According to r2SCAN+rVV10, Ge(100)-(2×1) with one OH and one H on each dimer (OH all on the same side of the row) and adsorbed Cl<sub>2</sub> (associative (non-dissociative) adsorption at 0.78 nm⁻²) (remark: at best metastable, as a reacted form is lower in r2SCAN+rVV10) has a shortest bond from adsorbate Cl to surface O of 2.37 Å, a shortest hydrogen bond (O-H···Cl, from the surface's H to the acceptor) of 2.44 Å and a largest change in Cl-Cl bond length on adsorption of 0.070 Å.